- trigonal C2FHf3 (No. 164): r2SCAN-L DOS near E_F (about ±0.2 eV) 0.320 states/eV per atom
- Mo2VSi6 (C222), on the lattice of Ti2VSi6: r²SCAN DOS near E_F (about ±0.2 eV) 0.301 states/eV per atom
- tetragonal Ba2Ga (No. 139): HSE DOS near E_F (about ±0.2 eV) 0.627 states/eV per atom, mean Fermi speed 5.173 10⁵ m/s, Hill-averaged shear modulus G_H 10.46 GPa, Young's modulus (Voigt–Reuss–Hill average) 25.39 GPa, second-order elastic constant C11 36.59 GPa, second-order elastic constant C12 10.54 GPa
- hexagonal Au2Ga3Y (No. 191), in the YRh2Ga3 lattice: AM05 DOS near E_F (about ±0.2 eV) 0.269 states/eV per atom
- hexagonal Co2Si (No. 189): MS2 DOS near E_F (about ±0.2 eV) 0.169 states/eV per atom, spin polarization around the Fermi energy 44.56 %, largest on-site spin moment 1.273 μ_B
- cubic VW (No. 227), +1.5% biaxial strain in (111), no Poisson relaxation: optB88-vdW DOS near E_F (about ±0.2 eV) 0.934 states/eV per atom, mean Fermi speed 5.010 10⁵ m/s
- famatinite-type AsCu3Se4, under uniaxial strain of +1.6% in the [001] direction, other dimensions fixed: GGA-PBEsol DOS near E_F (about ±0.2 eV) 0.356 states/eV per atom, strain energy 1.536 meV atom⁻¹, longitudinal stress in uniaxial tension (+) or compression (−) 1.426 GPa
- rocksalt CZr: GGA-PBEsol DOS near E_F (about ±0.2 eV) 0.152 states/eV per atom, mean Fermi speed 5.635 10⁵ m/s
- CrAl2 (P6/mmm): r²SCAN DOS near E_F (about ±0.2 eV) 0.606 states/eV per atom, mean Fermi speed 2.672 10⁵ m/s
- tetragonal In2Ti5W (No. 139): rev-vdW-DF2 DOS near E_F (about ±0.2 eV) 1.160 states/eV per atom
- rock-salt GaTe (Fm-3m), +2.25% biaxial strain in the (001) plane, other dimensions held: optB88-vdW DOS near E_F (about ±0.2 eV) 0.484 states/eV per atom, mean Fermi speed 9.534 10⁵ m/s, strain energy 7.589 meV atom⁻¹, average of the two in-plane principal stresses (tension taken as positive) 2.072 GPa
- hexagonal Rh3W (No. 194): r²SCAN DOS near E_F (about ±0.2 eV) 0.722 states/eV per atom
- TaZnAl2 (I-4m2), on the lattice of WZnAl2: HSE DOS near E_F (about ±0.2 eV) 0.269 states/eV per atom, mean Fermi speed 6.792 10⁵ m/s
- TaNbW2C2 (P3m1): GGA-PBEsol DOS near E_F (about ±0.2 eV) 0.334 states/eV per atom, Hill-averaged shear modulus G_H 166.0 GPa, Young's modulus (Voigt–Reuss–Hill average) 418.2 GPa, second-order elastic constant C11 528.0 GPa, second-order elastic constant C12 139.6 GPa, second-order elastic constant C13 188.7 GPa
- hexagonal Al3Cu2Y (No. 191): GGA-PBEsol DOS near E_F (about ±0.2 eV) 0.262 states/eV per atom
- hexagonal Au3Ta (No. 187): rMS-RPBEl DOS near E_F (about ±0.2 eV) 0.441 states/eV per atom, mean Fermi speed 6.261 10⁵ m/s
- trigonal N4Ti3W (No. 156): GGA-PBEsol DOS near E_F (about ±0.2 eV) 0.661 states/eV per atom, Hill-averaged shear modulus G_H 33.26 GPa, Young's modulus (Voigt–Reuss–Hill average) 95.19 GPa, second-order elastic constant C11 280.4 GPa, second-order elastic constant C12 181.3 GPa, second-order elastic constant C13 201.3 GPa
- hexagonal AuSn (No. 187), in the AuAl lattice: WC DOS near E_F (about ±0.2 eV) 0.420 states/eV per atom
- Zr4Pt2CN (P-3m1): GGA-PBEsol DOS near E_F (about ±0.2 eV) 0.685 states/eV per atom, Hill-averaged shear modulus G_H 67.48 GPa, Young's modulus (Voigt–Reuss–Hill average) 180.9 GPa, second-order elastic constant C11 246.7 GPa, second-order elastic constant C12 129.8 GPa, second-order elastic constant C13 163.8 GPa
- Ti4Pt (R-3m): GGA-PBEsol DOS near E_F (about ±0.2 eV) 1.363 states/eV per atom, Hill-averaged shear modulus G_H 62.78 GPa, Young's modulus (Voigt–Reuss–Hill average) 165.4 GPa, second-order elastic constant C11 228.5 GPa, second-order elastic constant C12 121.6 GPa, second-order elastic constant C13 98.75 GPa
- tetragonal InMgPt2 (No. 123): SOGGA DOS near E_F (about ±0.2 eV) 0.269 states/eV per atom, second-order elastic constant C11 162.4 GPa, second-order elastic constant C12 175.1 GPa, second-order elastic constant C13 116.1 GPa, second-order elastic constant C33 268.6 GPa, second-order elastic constant C44 77.18 GPa
- hexagonal CuInSn (No. 186): mBEEF DOS near E_F (about ±0.2 eV) 0.413 states/eV per atom
- tetragonal CuLaP (No. 109): HSE DOS near E_F (about ±0.2 eV) 0.537 states/eV per atom
- tetragonal AlBi2Tl (No. 122): GGA-PBEsol DOS near E_F (about ±0.2 eV) 0.112 states/eV per atom, Hill-averaged shear modulus G_H 14.26 GPa, Young's modulus (Voigt–Reuss–Hill average) 37.82 GPa, second-order elastic constant C11 48.64 GPa, second-order elastic constant C12 29.43 GPa, second-order elastic constant C13 30.15 GPa